DFT results

When Sn3HfO8 (Pmm2) is calculated with DFT-PBE, the formation energy per atom is -1.99 eV atom⁻¹.
When hP12-WB2 is calculated with DFT (LDA) (remark: doubtful: it includes the strain energy of another functional's geometry), the formation energy per atom is -0.40 eV atom⁻¹.
We ran DFT (LDA) on CdPt3O6 (Cmmm) (remark: doubtful: it includes the strain energy of another functional's geometry) and found that its formation energy per atom is -1.00 eV atom⁻¹.
We ran PET-MAD-S 1.6 (machine-learned potential) on ordered TaSnS3Te0.5Se0.5 (P3m1) (remark: doubtful: it includes the strain energy of another functional's geometry) and found that its formation energy per atom is -0.70 eV atom⁻¹.
When ordered In0.75Ga0.25P0.5As0.5 (Cm) is calculated with DFT-r2SCAN (remark: doubtful: it includes the strain energy of another functional's geometry), the formation energy per atom is -0.39 eV atom⁻¹.
We ran rev-vdW-DF2 on BiAlO3 (P4mm) and found that its formation energy per atom is -2.31 eV atom⁻¹.
We ran SevenNet-0 (machine-learned potential) on TaHfN2 (P4/mmm) and found that its formation energy per atom is -1.35 eV atom⁻¹.
We ran DFT-r2SCAN on PbSi2C2Sn (Imm2) (remark: doubtful: it includes the strain energy of another functional's geometry) and found that its formation energy per atom is 0.20 eV atom⁻¹.